Simulation summary

compound & space group & system & method & result \\
\hline
Bi10 La6 Nb1 Ti1 & P-31m, No. 162 & ε_biax = +1% in the (0001) plane & r2SCAN & average volume per atom 30.4 Å3/atom \\
Sn2S3Se & - & sheet & r2SCAN-L & hole effective mass mh* harmonically averaged over directions 0.388 m_0 \\